compound, symmetry, method, remark, result
VNb6Tl2Cl18, R-3, r²SCAN+U, -, mean Bader basin volume (Tl) 30.6 Å³; mean Bader basin volume (Nb) 13.8 Å³; mean Bader basin volume (V) 12.2 Å³; mean Bader basin volume (Cl) 25.7 Å³
In2Ni8P, P4/mmm, r2SCAN, -, permittivity at 633 nm (ε1) -9.3; permittivity at 633 nm (ε2) 18
Sn2Ru3Sc, P-3m1, r2SCAN, -, permittivity at 633 nm (ε1) 12; permittivity at 633 nm (ε2) 18
AlYSe3, Ama2, r²SCAN+rVV10, elastically unstable, density 4.06 g/cm³
Ta2TeSe2, P21/m, r2SCAN, -, plasma frequency 1.60 eV; rms Fermi velocity 2.37 ×10⁵ m/s; resistivity times mean free path 51.3 ×10⁻¹⁶ Ω m²; lowest plasma frequency 1.04 eV; highest plasma frequency 2.26 eV; resistivity times mean free path along best axis 28.7 ×10⁻¹⁶ Ω m²
Sn2SiS4, P2_1/c, r²SCAN+rVV10, -, volume 25.2 Å³ per atom
SnPtRh2Sc4, R-3m, r2SCAN, -, formation energy -0.96 eV per atom
SnBr4·5H2O, C2/c, r²SCAN+rVV10, -, shear modulus 8.1 GPa; Young's modulus 21.2 GPa; Poisson ratio 0.30; density 3.28 g/cm³; hydrostatic bulk modulus 17.6 GPa; universal anisotropy index 1.1